Simulation summary

Formula; Symmetry; Method; Volume [Å³ per atom]
ZrWSe4; P2/m, #10; r²SCAN+rVV10; 22.6